Calculated properties

compound & space group & case & functional & remark & result \\
\hline
B12SbP & No. 160 & - & PBEsol & - & hole mass (harmonic mean over directions) 0.651 m_e; shear modulus (Hill average) 158.2 GPa; Young's modulus (Hill average) 368.8 GPa; highest zone-centre vibration of the computed cell 1000 cm⁻¹; energy of mixing from B6Sb and B6P in the R-3m structure 24.16 meV/atom; Poisson's ratio (Hill average) 0.166 \\
InGeTe3 & No. 162 & 2D sheet, N = 2 layers & SG4 & doubtful & hole mass (harmonic mean over directions) 0.213 m_e \\